First-principles data

Ta₂WMoC₂ (#6) by DFT (PBEsol) => D(E) averaged from about 0.2 eV below to about 0.2 eV above EF 0.411 states/eV per atom, shear modulus (VRH average) 163.7 GPa, E_VRH 413.2 GPa, unscreened plasma energy averaged over polarisation directions 5.277 eV, ρ0λ averaged over transport directions 10.79 10⁻¹⁶ Ω m², Hill-averaged Poisson ratio 0.262
Ru₂CuNi (#25), in the unit cell of Ru₂PtNi by HSE06 hybrid DFT => D(E) averaged from about 0.2 eV below to about 0.2 eV above EF 0.728 states/eV per atom, mean magnitude of the group velocity on the Fermi surface 4.278 10⁵ m/s
ZrNiCu₄ (#216) by HISS => D(E) averaged from about 0.2 eV below to about 0.2 eV above EF 0.287 states/eV per atom
In₃GaP₂Sb₂ (#160), +3.6% biaxial strain parallel to (0001), zero out-of-plane strain by rev-vdW-DF2 => D(E) averaged from about 0.2 eV below to about 0.2 eV above EF 0.058 states/eV per atom, strain energy Es 25.82 meV atom⁻¹, average in-plane normal stress (+ tensile, − compressive) 3.503 GPa
Ti₂TaNbGe₂ (#115) by HISS+SOC => D(E) averaged from about 0.2 eV below to about 0.2 eV above EF 0.429 states/eV per atom
BaSrIr₄Ge₄ (#65), in the unit cell of SrCaIr₄Ge₄ by HISS => D(E) averaged from about 0.2 eV below to about 0.2 eV above EF 0.208 states/eV per atom
Rh3PtGa2 (P-3m1), on the lattice of Rh3NiGa2 by DFT (PBEsol) => D(E) averaged from about 0.2 eV below to about 0.2 eV above EF 0.488 states/eV per atom
Pb2CGe (P-4m2) by HSE06 hybrid DFT => D(E) averaged from about 0.2 eV below to about 0.2 eV above EF 0.172 states/eV per atom
CaAu₅ (#216), in the unit cell of SrAu₅ by HSE06 hybrid DFT (remark: doubtful) => D(E) averaged from about 0.2 eV below to about 0.2 eV above EF 0.283 states/eV per atom
LaNi₃Cu₂ (#191) by DFT-LDA => D(E) averaged from about 0.2 eV below to about 0.2 eV above EF 0.562 states/eV per atom
VNb (#65) by OFR2 => D(E) averaged from about 0.2 eV below to about 0.2 eV above EF 1.551 states/eV per atom, mean magnitude of the group velocity on the Fermi surface 4.059 10⁵ m/s, unscreened plasma energy averaged over polarisation directions 7.473 eV, ρ0λ averaged over transport directions 4.321 10⁻¹⁶ Ω m²
Pt4CuAl3 (P4/mmm), on the lattice of Ni4CuAl3 by optB86b-vdW => D(E) averaged from about 0.2 eV below to about 0.2 eV above EF 0.343 states/eV per atom
YAsTe (#129), under 1.5 GPa pressure by HSE06 hybrid DFT => D(E) averaged from about 0.2 eV below to about 0.2 eV above EF 0.259 states/eV per atom
MgAg₅ (#216) by PBEsol+U => D(E) averaged from about 0.2 eV below to about 0.2 eV above EF 0.359 states/eV per atom
Mg₄IrCu (#97) by vdW-DF-cx => D(E) averaged from about 0.2 eV below to about 0.2 eV above EF 0.227 states/eV per atom
W₂Cr₃Fe (#38) by AM05 => D(E) averaged from about 0.2 eV below to about 0.2 eV above EF 0.987 states/eV per atom, spin polarisation near the Fermi level 34.94 %, maximum local spin moment 1.744 μB